First-principles data

trigonal GaInSb2(11-20) surface in P3m1, No. 156, 8.9 Å thick film by DFT (LDA) => surface energy σ 0.5 J m⁻²
RuGe in Pm-3m, (110) surface, 4.3 Å film by DFT-PBE => surface energy σ 1.4 J m⁻²
tetragonal TaSiAs(100) surface in P4/nmm, No. 129, 3.5 Å thick film by DFT (LDA) (remark: doubtful: it includes the strain energy of another functional's geometry) => surface energy σ 1.9 J m⁻²
trigonal AlInSb2(11-20) surface in P3m1, No. 156, 6.7 Å thick film by SCAN (remark: doubtful: it includes the strain energy of another functional's geometry) => surface energy σ 0.5 J m⁻²
monoclinic Ga3NPAs(010) surface in Cm, No. 8, 5.5 Å thick film by DFT-PBEsol => surface energy σ 0.8 J m⁻²
chalcopyrite CuGaSe2 in I-42d, (110) surface, 6.0 Å film by PBE+U => surface energy σ 0.3 J m⁻²
rhombohedral TaTiCN(11-20) surface in R3m, No. 160, 7.7 Å thick film by DFT-PBEsol => surface energy σ 3.3 J m⁻²
orthorhombic TiHfSi2(100) surface in Pmn21, No. 31, 7.4 Å thick film by AM05 (remark: doubtful: it includes the strain energy of another functional's geometry) => surface energy σ 2.1 J m⁻²
trigonal NiCdO2(11-20) surface in P3m1, No. 156, 9.8 Å thick film by PET-OMat-S (machine-learned potential) => surface energy σ 0.6 J m⁻²
monoclinic TiHfSiGe(010) surface in Pm, No. 6, 5.5 Å thick film by DFT-PBEsol => surface energy σ 1.9 J m⁻²
orthorhombic TiVGe2(100) surface in Immm, No. 71, 7.1 Å thick film by PET-MAD-S 1.6 (machine-learned potential) => surface energy σ 1.7 J m⁻²
Si2GeN4 in P21/m, (010) surface, 4.4 Å film by DFT-PBEsol => surface energy σ 2.7 J m⁻²
orthorhombic NbTaAsP(010) surface in Imm2, No. 44, 6.9 Å thick film by PET-OMat-S (machine-learned potential) => surface energy σ 2.4 J m⁻²
thortveitite (Sc2Si2O7) in C2/m, No. 12, (110) face, 5.1 Å thick film by DFT-PBEsol (remark: doubtful: it includes the strain energy of another functional's geometry) => surface energy σ 1.2 J m⁻²
TiCrC2 in R-3m, (11-20) surface, 5.9 Å film by RPBE (remark: doubtful: it includes the strain energy of another functional's geometry) => surface energy σ 2.6 J m⁻²
monoclinic NbTiGe2Si2(100) surface in C2, No. 5, 8.5 Å thick film by MACE-MPA-0 (machine-learned potential) => surface energy σ 1.7 J m⁻²